DFT results

Ga vacancy-2H complex in the near-interface region of Al2O3 on GaN(0001), d = 0.8 Å into GaN, interface 1: Ga-polar GaN(0001)/Al2O3 by r²SCAN (remark: one site in one model; not checked against measurements) → binding energy (positive if bound) relative to 2 separate atoms of interstitial H 5.1 Å into the GaN (Fermi level at mid-gap of GaN) 6.91 eV